PET-OMat-S (machine-learned potential) predicts that Li2SiTeO6 in R3, No. 146 has a frequency of the lowest Γ-point optical mode (negative values denote imaginary frequencies) of 200.8 cm⁻¹.
rev-vdW-DF2 predicts that TiNb3Ga4 in Pmm2 has a near-Fermi-level density of states (DOS, window half-width ≈ 0.2 eV) of 0.411 states/eV per atom.
r2SCAN+rVV10 gives Sb3AsSeS2 in Cm, No. 8 a density ρ of 4.896 g/cc, a mean nearest-neighbour distance of 2.398 Å, an a-axis lattice constant of 6.326 Å, a b-axis lattice constant of 11.10 Å, a conventional unit cell angle β of 116.2 degrees and an avg. NN distance at the Sb site (2 neighbors) of 2.711 Å.
r2SCAN predicts that Nb5W4Co in P4/mmm, No. 123 (remark: not the ground state; doubtful) has an average volume per atom of 16.3 Å³/atom.
PBEsol gives LaCuOS (lanthanum copper oxysulfide) in P4/nmm, No. 129 an ε(0) of 21.0.
AM05 predicts that LaPt3B in P4mm, No. 99 has an average volume per atom of 16.3 Å³/atom.
GAM predicts that SnMo3S2Se4Te2 in P3m1, No. 156 (remark: doubtful: it includes the strain energy of another functional's geometry) has a formation enthalpy of -0.16 eV per atom.
r2SCAN+D3(BJ) gives Li3GaN2 in Ia-3 (-3% biaxial strain in the (110) plane) a theoretical lowest direct bandgap of 3.066 eV. Experimentally, unstrained Li3GaN2 (Ia-3) has an optical gap of 4.15 eV (optical absorbance).
PBEsol gives NaInSe2 in I-42d, No. 122 a CBM effective mass of 0.20 m0.
r2SCAN+rVV10 predicts that Au3Ni5 in I-4m2, No. 119 (FM) has a formation enthalpy of 0.13 eV per atom.
MACE-MPA-0 (machine-learned potential) predicts that Y4Co3Pt in P4/mmm, No. 123 has an elastic stiffness constant C44 of 38.72 GPa, a polycrystalline Poisson's ratio ν (Hill average) of 0.304, a polycrystalline longitudinal sound velocity of 4.430 km/s, a v_t (polycrystal) of 2.352 km/s and a Debye temperature (elastic) of 290.1 K.
r2SCAN predicts that Pd8InSn2 in C2/m, No. 12 (same cell size and shape as Au8InSn2) has a Debye temperature (elastic) of 161.3 K.
r2SCAN predicts that Pt2Ge2TeSe in P2_1, No. 4 (under uniaxial strain of +2% in the [010] direction, other dimensions fixed) has an elastic strain energy of 5.694 meV/atom and a uniaxial stress (+ tensile, − compressive) of 4.669 GPa.
LDA+U predicts that LiMgFeO3 in Imm2, No. 44 (-0.75% strain applied along the [001] axis) has a net magnetization of 0.00 μB/atom.
r2SCAN gives NiAgIr6 in P4/mmm, No. 123 (same cell size and shape as PtAgIr6) a near-Fermi-level density of states (DOS, window half-width ≈ 0.2 eV) of 0.983 states/eV per atom, a DOS spin polarization near E_F of -25.75 %, a polycrystalline shear modulus in the Voigt-Reuss-Hill approximation of 116.3 GPa, an E_VRH of 302.8 GPa, an elastic stiffness constant C11 of 373.2 GPa and an elastic stiffness constant C12 of 192.4 GPa.
rVV10 predicts that In2Al5GaTe4S4 in Cm, No. 8 ((100) in-plane biaxial strain of +3.6%) has an average volume per atom of 28.9 Å³/atom.